Calculated properties

crystal & symmetry & case & method & remark & me* [m_0] \\
\hline
ZrSnS3Se & P3m1 & - & GLLB-SC & - & 0.47 \\
GeO2 & Pccn, orthorhombic & under biaxial strain of +4.5% in the (001) plane & DFT (r2SCAN) & - & 0.37 \\
scheelite SrWO4 & I41/a & +1.2% uniaxial strain along [001] & DFT (PBEsol) & - & 2.90 \\
CrO3 & Ama2 & -2.4% biaxial strain in the (001) plane & PBE+D3(BJ) & doubtful: the k-points may have missed a band edge, or a crossing of bands & 5.93 \\
CdGa2O4 & I-4 & - & AM05 & - & 0.27 \\
Na2BiSbO6 & R3 & +1% biaxial strain in the (0001) plane, other dimensions held & DFT (r2SCAN) & - & 0.45 \\
PbZrO3 & Amm2 & +1.6% biaxial strain in the (010) plane & DFT-LDA & - & 0.34 \\
Cs2HfS3 & P21/m & -2.25% uniaxial strain along [001], other dimensions held & DFT (PBEsol) & - & 0.68 \\
ordered W0.5Mo0.5S2 & Pm, monoclinic & +2.25% biaxial strain parallel to (001), zero out-of-plane strain & DFT (r2SCAN) & - & 0.54 \\
Hf3SnO8 & I-42m & - & r2SCAN+SOC & - & 0.70 \\
AlGaO3 & R32, rhombohedral & - & DFT (PBEsol) & - & 0.32 \\
AlGa2In3P6 & Cm, monoclinic & under biaxial strain of +1.5% in the (001) plane & DFT-LDA & - & 0.10 \\